DFT results

Ca4Al3GaO10 (Cm) was studied in PBEsol, where its mean atomic volume equals 11 Å³/atom.
Mg6Pd5Sn (Immm) was studied in r²SCAN, where its mean atomic volume equals 17 Å³/atom.
Within r²SCAN, Y2Zr2BiSb (Cmcm) is found to have a mean atomic volume of 26 Å³/atom.
Within r²SCAN, Sr3Mg2 (P4/mmm) is found to have a mean atomic volume of 41 Å³/atom.
La2YBiTe2 (C2) was studied in r²SCAN+SOC, where its mean atomic volume equals 33 Å³/atom.
Hf2V2C3N (C2/m) was studied in PBEsol, where its mean atomic volume equals 10 Å³/atom.
Within r²SCAN+D3(BJ), Nb2Sn2Te5SSe2 (Cm) is found to have a mean atomic volume of 28 Å³/atom.
Within SevenNet-l3i5 (machine-learned potential), Sc6ON4 (C2/m) is found to have a mean atomic volume of 13 Å³/atom.